Calculations on the reaction Ru(C6H6)(chd)* → Ru(cyclo[CH2CHCHCHCHCH])(C6H6)* + H* on Ru(0001) precovered with 7.5 NH per nm² (1.59 nm² cell, chd: 1,3-cyclohexadiene) with harmonic transition-state theory on rev-vdW-DF2 (remark: this method missed its lab check on clean surfaces' barriers; may be too fast, as any rise to the separated fragments isn't counted) yield a log10 of the forward rate constant in s⁻¹ (200 °C) of 5.0, a log10 of the forward rate constant in s⁻¹ (300 °C) of 6.3 and a log10 of the forward rate constant in s⁻¹ (400 °C) of 7.3.
With harmonic transition-state theory on r2SCAN+rVV10//rev-vdW-DF2, we obtain for the reaction MoO(Cp)* → MoO* + (Cp)* on Mo(111) (remark: the same calculation in rev-vdW-DF2 missed its lab check on barriers) a log10 of the forward rate constant in s⁻¹ (200 °C) of 7.1, a log10 of the forward rate constant in s⁻¹ (300 °C) of 8.1, a log10 of the forward rate constant in s⁻¹ (400 °C) of 8.9 and a log10 of the backward rate constant in s⁻¹ (300 °C, per site at unit coverages) of 8.7.